wurtz-kesterite copper zinc silicon sulfide, under biaxial strain of +1.2% in the (100) plane; DD-r2SCANH; calculated band gap: 3.21 eV; vs experiment: unstrained Cu2ZnSiS4 (orthorhombic, wurtzite-derived, Pmn21): band gap 2.94 eV
C1 Hf3 Mo1 N3 [Amm2, orthorhombic]; HISS+SOC; calculated band gap: 0.00 eV
Cu₂AuBiSe₄ (copper gold bismuth selenide) [I4̄2m, tetragonal]; optB88-vdW (remark: doubtful: it includes the strain energy of another functional's geometry); formation energy: -0.09 eV per atom
Ge1 I6 Sr2 [R3̄m, rhombohedral]; optB88-vdW; hole mass (harmonic mean over directions): 1.820 m_e; shear modulus (Hill average): 8.23 GPa; Young's modulus (Hill average): 21.50 GPa; elastic constant C11: 31.60 GPa; elastic constant C12: 12.57 GPa